Calculations on an I atom (in I3Ti; bonded to Ti, and to Al and 2 Ru of the surface) of reacted TiI4 (split into I3Ti (on Al and Ru) and I (on Al and Ru)) on clean RuAl(110) (areal coverage of 1.00 per square nanometer) with r2SCAN ΔSCF on r2SCAN+rVV10 geometries (remark: not checked against measurements; other products may be lower) yield a core-level I 3d5/2 binding-energy shift (relative to I bonded to Ti in gaseous titanium tetraiodide, after adding the adsorbate-free surface's work function) of -1.56 eV, an initial-state part of the I 3d5/2 shift (relative to I bonded to Ti in gaseous titanium tetraiodide, after adding the adsorbate-free surface's work function) of 0.74 eV and a final-state (screening) part of the I 3d5/2 shift (relative to I bonded to Ti in gaseous titanium tetraiodide, after adding the adsorbate-free surface's work function) of -2.30 eV.
With r2SCAN ΔSCF on r2SCAN+rVV10 geometries, we obtain for an I atom (no bond to the surface; accepting 3 H bonds from O) of reacted HI (split into I (with no bond to the surface) and H (on O)) on amorphous Al<sub>2</sub>O<sub>3</sub> surface with OH at an areal density of 7.2 nm⁻² (areal coverage of 0.90 per square nanometer) (remark: not checked against measurements; one small patch, and a learned potential made the glass; the surface is metastable, as it has a lower form; other products may be lower) an I 3d5/2 binding energy minus that of I bonded to H in gaseous HI of -3.56 eV, an I 3d5/2 binding-energy shift excluding final-state relaxation, relative to I bound to H in gaseous HI of -1.80 eV and a screening contribution to the I 3d5/2 binding energy shift with respect to I bound to H in gaseous HI of -1.76 eV.